When Cs2MgZnSTe2 (Cm) is calculated with DFT (LDA), the volume is 33.1 Å³ per atom.

We ran DFT (r2SCAN) on SnMg2Te3 (No. 164) and found that its volume is 28.5 Å³ per atom.